Calculated properties

When H in place of one Cu atom 2.1 Å below the Cu(111) surface (H sits at the side of the vacancy, whose formation is included) is calculated with rev-vdW-DF2 (remark: metastable, as the impurity lies lower away from the site), the H height above the topmost atoms of the clean surface is -3.04 Å, the distance of H from the ideal lattice position is 1.70 Å, the shortest d(H–Cu) is 1.81 Å, the H Bader charge is -0.21 e and the maximum displacement of the host atoms is 0.06 Å.